We ran r2SCAN+U on VO2(M2) (C2/m) and found that its effective density of states in the valence band at 300 K is 2.5e+20 cm⁻³, its energy offset ΔE to the next same-spin valence band is 0.04 eV and its E_VBM − E_VBM(opposite spin) is 0.83 eV. When EuHgBr2 (R-3m) is calculated with r2SCAN+rVV10, the effective density of states in the valence band at 300 K is 1.6e+21 cm⁻³, the energy offset ΔE to the next same-spin valence band is 0.00 eV and the E_VBM − E_VBM(opposite spin) is 2.14 eV. We ran r2SCAN+U on Mn3FeSn2(PO4)6 (P1, #1) and found that its effective density of states in the valence band at 300 K is 9.4e+19 cm⁻³, its energy offset ΔE to the next same-spin valence band is 0.06 eV and its E_VBM − E_VBM(opposite spin) is 1.56 eV. When Np2Zr2O5Se2 (I4/mmm, #139) is calculated with r²SCAN, the effective density of states in the valence band at 300 K is 2.1e+20 cm⁻³, the energy offset ΔE to the next same-spin valence band is 0.05 eV and the E_VBM − E_VBM(opposite spin) is 1.25 eV. We ran r²SCAN on Eu(CO3)F (C2) and found that its effective density of states in the valence band at 300 K is 7.7e+20 cm⁻³, its energy offset ΔE to the next same-spin valence band is 0.04 eV and its E_VBM − E_VBM(opposite spin) is 0.24 eV. We ran r2SCAN+rVV10 on PuH2I3 (P-1) and found that its effective density of states in the valence band at 300 K is 4.1e+20 cm⁻³, its energy offset ΔE to the next same-spin valence band is 0.01 eV and its E_VBM − E_VBM(opposite spin) is 0.77 eV. We ran r2SCAN+U on Li2ZnMn3O8 (P213) and found that its effective density of states in the valence band at 300 K is 1e+21 cm⁻³, its energy offset ΔE to the next same-spin valence band is 0.00 eV and its E_VBM − E_VBM(opposite spin) is 0.46 eV. When LiCuSbO4 (Imma, #74) is calculated with r²SCAN, the effective density of states in the valence band at 300 K is 1.9e+20 cm⁻³, the energy offset ΔE to the next same-spin valence band is 0.06 eV and the E_VBM − E_VBM(opposite spin) is 0.04 eV. We ran r2SCAN+U on V4OF11 (P1, #1) and found that its effective density of states in the valence band at 300 K is 2.2e+20 cm⁻³ and its energy offset ΔE to the next same-spin valence band is 0.09 eV. When CsPuSiS4 (P-1, #2) is calculated with r2SCAN+rVV10, the effective density of states in the valence band at 300 K is 1.2e+21 cm⁻³, the energy offset ΔE to the next same-spin valence band is 0.00 eV and the E_VBM − E_VBM(opposite spin) is 1.13 eV. We ran r²SCAN on VCrGa (I4mm, #107) and found that its effective density of states in the valence band at 300 K is 7.5e+19 cm⁻³, its energy offset ΔE to the next same-spin valence band is 1.04 eV and its E_VBM − E_VBM(opposite spin) is 0.50 eV. When EuP5O14 (P21/c, #14) is calculated with r²SCAN, the effective density of states in the valence band at 300 K is 5.1e+20 cm⁻³, the energy offset ΔE to the next same-spin valence band is 0.00 eV and the E_VBM − E_VBM(opposite spin) is 0.08 eV. We ran r2SCAN+U on CuMg30MnO32 (P4/mmm, #123) and found that its effective density of states in the valence band at 300 K is 4.3e+20 cm⁻³, its energy offset ΔE to the next same-spin valence band is 0.17 eV and its E_VBM − E_VBM(opposite spin) is 0.48 eV. When FrCeS2 (P63/mmc, #194) is calculated with r2SCAN+rVV10, the effective density of states in the valence band at 300 K is 2.3e+21 cm⁻³, the energy offset ΔE to the next same-spin valence band is 0.00 eV and the E_VBM − E_VBM(opposite spin) is 2.06 eV. We ran r²SCAN on CeB12H12 (P31c, #159) and found that its effective density of states in the valence band at 300 K is 1.2e+21 cm⁻³ and its energy offset ΔE to the next same-spin valence band is 0.00 eV. We ran r²SCAN on Li2TcO4 (I-42d) and found that its effective density of states in the valence band at 300 K is 2.9e+20 cm⁻³, its energy offset ΔE to the next same-spin valence band is 0.00 eV and its E_VBM − E_VBM(opposite spin) is 2.75 eV. When Cs3AcU2Se6 (C2/m, #12) is calculated with r2SCAN+rVV10, the effective density of states in the valence band at 300 K is 4.5e+20 cm⁻³, the energy offset ΔE to the next same-spin valence band is 0.00 eV and the E_VBM − E_VBM(opposite spin) is 2.29 eV. When Ca2PbCuF8 (P-1, #2) is calculated with r²SCAN, the effective density of states in the valence band at 300 K is 1e+20 cm⁻³, the energy offset ΔE to the next same-spin valence band is 0.31 eV and the E_VBM − E_VBM(opposite spin) is 0.01 eV. We ran r2SCAN+rVV10 on Rb2CrTiS4 (Fddd, #70) and found that its effective density of states in the valence band at 300 K is 3.6e+20 cm⁻³, its energy offset ΔE to the next same-spin valence band is 0.00 eV and its E_VBM − E_VBM(opposite spin) is 1.66 eV. We ran r²SCAN on Mn2HfSe4 (P4122) and found that its effective density of states in the valence band at 300 K is 1.2e+19 cm⁻³, its energy offset ΔE to the next same-spin valence band is 0.00 eV and its E_VBM − E_VBM(opposite spin) is 0.25 eV. When BaNi2F6 (P-31m, #162) is calculated with r2SCAN+U, the effective density of states in the valence band at 300 K is 3e+20 cm⁻³, the energy offset ΔE to the next same-spin valence band is 0.07 eV and the E_VBM − E_VBM(opposite spin) is 0.18 eV. When KScCrBr6 (C2/c) is calculated with r2SCAN+U+rVV10, the effective density of states in the valence band at 300 K is 6e+20 cm⁻³, the energy offset ΔE to the next same-spin valence band is 0.00 eV and the E_VBM − E_VBM(opposite spin) is 1.76 eV. When BaTi10O20 (P-1, #2) is calculated with r2SCAN+U, the effective density of states in the valence band at 300 K is 4.5e+20 cm⁻³, the energy offset ΔE to the next same-spin valence band is 0.03 eV and the E_VBM − E_VBM(opposite spin) is 2.76 eV. When LaCeAl2O6 (P4/mmm, #123) is calculated with r2SCAN+U, the effective density of states in the valence band at 300 K is 8.8e+20 cm⁻³, the energy offset ΔE to the next same-spin valence band is 1.92 eV and the E_VBM − E_VBM(opposite spin) is 1.98 eV.